{"formula": "hexagonal GaN", "case": "Si-Cd pair (Si_Ga–Cd_Ga), charge +1, spin 1/2, about C1 symmetry", "xc": "r²SCAN on HSE06 geometries", "total spin population on the Cd atoms [electrons]": 0.04, "total spin population on the Ga atoms [electrons]": -0.03, "total spin population on the N atoms [electrons]": 1.00, "total spin population on the Si atoms [electrons]": 0.00}